r²SCAN+rVV10 run on SrZnSbF (space group #129) finished: ρ = 5.69 g/cm^3, formation energy ΔE_cp relative to the most competing phases = -18 meV atom⁻¹, E_coh per atom = 3.82 eV atom⁻¹